Simulation summary

compound  system  theory  remark  result
gaseous PtCl2  name: platinum dichloride  B2GP-PLYP-D3(BJ)//ωB97X-D3(BJ)  not checked against measurements  vertical ionization energy 10.43 eV; adiabatic ionization energy 10.41 eV; vertical electron affinity 3.46 eV; adiabatic electron affinity 3.58 eV; anion vertical detachment energy 3.77 eV
gaseous SnMe2I2  name: diiododimethyltin  CCSD(T)//ωB97X-D3(BJ)  not checked against measurements  vertical ionization energy 9.15 eV; adiabatic ionization energy (the cation is rearranged) 8.73 eV; adiabatic electron affinity 1.51 eV
gaseous GaF(OH)  name: fluoro(hydroxo)gallium  ωB97M-V//ωB97X-D3(BJ)  not checked against measurements  vertical ionization energy 9.61 eV; adiabatic ionization energy 8.48 eV; vertical electron affinity 2.00 eV; adiabatic electron affinity 2.53 eV; anion vertical detachment energy 2.98 eV
gaseous MoCp2(OH)2  name: bis(cyclopentadienyl)dihydroxomolybdenum  r2SCAN-D4//ωB97X-D3(BJ)  not checked against measurements  vertical ionization energy 6.33 eV; adiabatic ionization energy 5.98 eV
gaseous BCl3(PH3)  name: trichloro(phosphine)boron  PBE0-D3(BJ)//ωB97X-D3(BJ)  not checked against measurements  vertical ionization energy 10.15 eV; adiabatic electron affinity 0.68 eV; anion vertical detachment energy 2.00 eV
gaseous NtBu  name: tert-butylnitrene  ωB97M-V//ωB97X-D3(BJ)  not checked against measurements  vertical ionization energy 10.02 eV; adiabatic ionization energy (the cation is rearranged) 6.00 eV; vertical electron affinity 0.09 eV; anion vertical detachment energy 0.33 eV
gaseous SeHEt  name: ethylhydridoselenium  ωB97M-V//ωB97X-D3(BJ)  -  vertical ionization energy 8.80 eV
gaseous NiCp2  name: bis(cyclopentadienyl)nickel  B2GP-PLYP-D3(BJ)//ωB97X-D3(BJ)  spin-contaminated  vertical ionization energy 6.96 eV
gaseous OsMe  name: methylosmium  CCSD(T)//ωB97X-D3(BJ)  not checked against measurements  vertical ionization energy 7.78 eV; adiabatic ionization energy 7.82 eV; vertical electron affinity 1.10 eV
gaseous dmp  name: 3-dimethylaminopropyl radical  r2SCAN-D4//ωB97X-D3(BJ)  not checked against measurements  vertical ionization energy 7.60 eV; adiabatic ionization energy (the cation is rearranged) 5.13 eV; anion vertical detachment energy 0.31 eV
gaseous WO(OH)  name: hydroxooxotungsten  r2SCAN-D4//ωB97X-D3(BJ)  not checked against measurements  vertical ionization energy 8.77 eV; adiabatic ionization energy 8.01 eV; vertical electron affinity 1.08 eV
gaseous SnH2(NH2)2  name: diamidodihydridotin  B2GP-PLYP-D3(BJ)//ωB97X-D3(BJ)  not checked against measurements  vertical ionization energy 9.01 eV; adiabatic ionization energy 8.46 eV
gaseous TeH(OSiMe3)  name: hydrido(trimethylsiloxo)tellurium  ωB97M-V//ωB97X-D3(BJ)  not checked against measurements  vertical ionization energy 8.36 eV; adiabatic ionization energy 8.00 eV; adiabatic electron affinity 1.06 eV; anion vertical detachment energy 2.39 eV
gaseous CrCl3  name: chromium trichloride  PBE0-D3(BJ)//ωB97X-D3(BJ)  not checked against measurements  vertical ionization energy 10.44 eV; adiabatic ionization energy 10.24 eV; vertical electron affinity 2.94 eV; adiabatic electron affinity 3.60 eV; anion vertical detachment energy 4.22 eV
gaseous Si(NH2)4  name: tetraaminosilane  B2GP-PLYP-D3(BJ)//ωB97X-D3(BJ)  not checked against measurements  vertical ionization energy 9.03 eV; adiabatic ionization energy 8.43 eV
gaseous Al(NCO)2  name: bis(isocyanato)aluminium  r2SCAN-D4//ωB97X-D3(BJ)  not checked against measurements  vertical ionization energy 8.70 eV; adiabatic ionization energy 7.75 eV; vertical electron affinity 1.62 eV; adiabatic electron affinity 2.13 eV; anion vertical detachment energy 2.67 eV
gaseous CH2FCF3  name: 1,1,1,2-tetrafluoroethane  CCSD(T)//ωB97X-D3(BJ)  -  vertical ionization energy 13.70 eV; adiabatic ionization energy 12.17 eV
gaseous ZrEtCl2  name: dichloro(ethyl)zirconium  PBE0-D3(BJ)//ωB97X-D3(BJ)  not checked against measurements  vertical ionization energy 6.90 eV; adiabatic ionization energy 6.76 eV; vertical electron affinity 0.46 eV
gaseous SeO  name: selenium monoxide  r2SCAN-D4//ωB97X-D3(BJ)  not checked against measurements  vertical ionization energy 10.22 eV; adiabatic ionization energy 10.18 eV; vertical electron affinity 1.16 eV; anion vertical detachment energy 1.41 eV
gaseous TaCl2Br2  name: dibromodichlorotantalum  r2SCAN-D4//ωB97X-D3(BJ)  not checked against measurements  vertical ionization energy 7.23 eV; adiabatic ionization energy 6.88 eV; vertical electron affinity 1.62 eV; adiabatic electron affinity 1.85 eV; anion vertical detachment energy 2.24 eV
gaseous SiH2(OH)2  name: dihydroxysilane  ωB97M-V//ωB97X-D3(BJ)  not checked against measurements  vertical ionization energy 11.59 eV; adiabatic ionization energy 10.56 eV
gaseous Mg(SH)2  name: bis(sulfanyl)magnesium  B2GP-PLYP-D3(BJ)//ωB97X-D3(BJ)  not checked against measurements  vertical ionization energy 9.61 eV; adiabatic ionization energy 9.26 eV; vertical electron affinity 0.31 eV; adiabatic electron affinity 0.90 eV; anion vertical detachment energy 1.58 eV
gaseous P(NH2)3  name: triaminophosphine  PBE0-D3(BJ)//ωB97X-D3(BJ)  not checked against measurements  vertical ionization energy 8.25 eV; adiabatic ionization energy 7.32 eV
gaseous ScF  name: scandium monofluoride  ωB97M-V//ωB97X-D3(BJ)  not checked against measurements; spin-contaminated; not a one-electron transition, so may not be a spectrum's first strong band  vertical ionization energy 6.46 eV
gaseous GeHMe2Cl  name: chlorodimethylgermane  B2GP-PLYP-D3(BJ)//ωB97X-D3(BJ)  not checked against measurements  vertical ionization energy 10.48 eV; adiabatic ionization energy 9.81 eV
gaseous Si(NMe2)4  name: tetrakis(dimethylamino)silane  PBE0-D3(BJ)//ωB97X-D3(BJ)  not checked against measurements  vertical ionization energy 7.23 eV; adiabatic ionization energy 6.97 eV
gaseous CF2Cl  name: chlorodifluoromethyl radical  r2SCAN-D4//ωB97X-D3(BJ)  not checked against measurements  vertical ionization energy 10.01 eV; vertical electron affinity 0.34 eV; anion vertical detachment energy 3.30 eV
gaseous Cu(NHMe)  name: (methylamido)copper  PBE0-D3(BJ)//ωB97X-D3(BJ)  not checked against measurements  vertical ionization energy 7.47 eV; adiabatic ionization energy 7.10 eV; vertical electron affinity 0.70 eV; adiabatic electron affinity 0.76 eV; anion vertical detachment energy 0.82 eV
gaseous Hf(NH2)3  name: triamidohafnium  r2SCAN-D4//ωB97X-D3(BJ)  not checked against measurements  vertical ionization energy 6.02 eV; adiabatic ionization energy 5.83 eV; vertical electron affinity 0.00 eV; adiabatic electron affinity 0.08 eV; anion vertical detachment energy 0.29 eV
gaseous RuClBr2  name: dibromochlororuthenium  r2SCAN-D4//ωB97X-D3(BJ)  not checked against measurements  vertical ionization energy 8.99 eV; vertical electron affinity 2.78 eV; adiabatic electron affinity 3.41 eV; anion vertical detachment energy 3.76 eV
gaseous Ru(CO)4(OH2)  name: aquatetracarbonylruthenium  PBE0-D3(BJ)//ωB97X-D3(BJ)  not checked against measurements  vertical ionization energy 7.94 eV; adiabatic ionization energy 6.93 eV; vertical electron affinity 0.91 eV; adiabatic electron affinity (the anion is in loosely held pieces) 1.94 eV; anion vertical detachment energy (the anion is in loosely held pieces) 3.20 eV
gaseous InMe(SMe)  name: (methanethiolato)(methyl)indium  ωB97M-V//ωB97X-D3(BJ)  not checked against measurements  vertical ionization energy 7.25 eV; adiabatic ionization energy 6.32 eV; vertical electron affinity 1.37 eV; adiabatic electron affinity 1.86 eV; anion vertical detachment energy 2.12 eV